Calculated properties

orthorhombic Ag<sub>2</sub>Cs<sub>2</sub>Se<sub>4</sub>Zr (C222) | DFT-PBEsol (remark: without LO-TO splitting) | maximum zone-center phonon frequency (no LO-TO splitting) 274 cm-1
orthorhombic Ge<sub>2</sub>Hf<sub>2</sub>TaV (Immm) | DFT-r2SCAN | E<sub>f</sub> -0.67 eV atom⁻¹
hexagonal AuC<sub>2</sub>Hf<sub>4</sub>Hg (P-6m2) | DFT-PBEsol | atomic volume 16.4 Å^3/atom
tetragonal CSi<sub>7</sub> (P-4m2), +1.5% axial strain in the [110] direction | DFT-r2SCAN | density of electronic states g(E) within roughly 0.2 eV on either side of the Fermi level 0.023 states/eV per atom | elastic strain energy 1.862 meV atom⁻¹ | stress along the uniaxial loading direction (positive for tension) 2.354 GPa